Calculations on the etch step (*Si)SiH2F + H2O(g) → *SiH + SiH2F(OH)(g) (H2O breaking the last Si-Si back bond) on Si(111), with one H on each top Si atom (1.15 nm² cell) with transition-state theory on HSE06-D3(BJ)//r²SCAN+rVV10 (remark: r2SCAN+rVV10 missed its lab check on barriers) yield a log10 of the rate of crossing the barrier in s⁻¹ (from the gas at 1 Torr, per free site, 25 °C) of -14.7, a log10 of the rate of crossing the barrier in s⁻¹ (from the gas at 1 Torr, per free site, 250 °C) of -7.5, a log10 of the rate of crossing the barrier in s⁻¹ (from the gas at 1 Torr, per free site, 600 °C) of -3.6, a log10 of the rate constant of crossing the barrier in s⁻¹ (from the adsorbed state, 25 °C) of -8.1 and a log10 of the rate constant of crossing the barrier in s⁻¹ (from the adsorbed state, 250 °C) of 0.0.

Calculations on a 5-atom iridium nucleus on the graphene surface (unreacted adsorbed state) with rev-vdW-DF2 (remark: the same calculation in r2SCAN+rVV10 missed its lab check; the flat form isn't level) yield an energy of the heaped or upright form less the flat-lying form of -1.29 eV.

Calculations on the gas-phase dissociation NbO(OMe)3⁻ → NbO(OMe)2 + OCH3⁻ with ωB97M-V//ωB97X-D3(BJ) (remark: not checked against measurements) yield a dissociation energy at 0 K of 3.14 eV.

With LDA, we obtain for a 5-layer stack of MoS2 in AbA BcB CaC AbA BaB stacking (stacking order: bottom → top, anions: uppercase) (remark: not checked against measurements) a lattice constant (fixed at the lone layer's) of 3.120 Å, an electrostatic potential step (vacuum above minus below) of -249.7 mV and an out-of-plane 2D polarization (positive upward) of -2.211 pC/m.